DFT results

cyclo[CCHCHCHCH] adsorbed on the Ir(111) surface bearing 3.9 N per nm², 1.03 nm² cell
functional: RPBE//rev-vdW-DF2
remark: the same calculation in rev-vdW-DF2 missed its lab check on clean surfaces
reaction energy of formation from gaseous CH$_4$ and gaseous H$_2$: 6.96 eV
E$_{ads}$ − E$_{ads}$(clean surface), positive if weaker: 0.28 eV